First-principles data

With r2SCAN+rVV10//rev-vdW-DF2, we obtain for the reaction Zr(CH3)* + H* → Zr* + CH4* on Si-terminated ZrSi2(021) (axes c < a < b) (remark: the same calculation in rev-vdW-DF2 missed its lab check; only an estimate, as no saddle converged) an activation barrier from the separately adsorbed reactants of 1.03 eV.